First-principles data

AlBN₂ in P-6m2, No. 187, at 0.5 gigapascals by PBE+D3(BJ) → a-axis lattice constant 2.867 Å, theoretical density 2.284 g cm⁻³, mean nearest-neighbor separation 1.655 Å, min. Al–1NN distance 1.655 Å, longest Al–X distance (X = first-shell neighbor) 1.655 Å, relative volume change -2.014 %
Zr₂TiGeO₈ in Cm, No. 8, (100) plane strained biaxially by +2% by r2SCAN meta-GGA → ΔE vs. the undeformed cell 6.213 meV atom⁻¹, average in-plane normal stress (+ tensile, − compressive) 3.934 GPa
Cs₂LaTa₂O₈ in P4/mmm, No. 123, [100] axis strained uniaxially by +0.8% by MACE-MPA-0 (machine-learned potential) → volume 18.1 Å3/atom
CuPdOSe in Cm by DFT (PBE) → DOS within ~0.4 eV of EF 0.592 states/eV per atom
MgSn₂O₄ in Imma, No. 74 by DFT-LDA → volume 13.4 Å3/atom
W₂HfS₃Se₃, isolated sheet by DFT (PBE) (remark: doubtful) → EA 5.23 eV
BaSr₂Ti₃O₉ in Cmmm, No. 65 by DFT (PBE) → me* 0.59 m0
Zn₄SeTe₃ in P-4m2, No. 115 by PBE+D3 → formation enthalpy -0.49 eV/atom